Simulation summary

According to r²SCAN, Y₈As₃S₄ in C2/m has a centroid of the occupied S 3p PDOS (EF = 0) of -5.26 eV.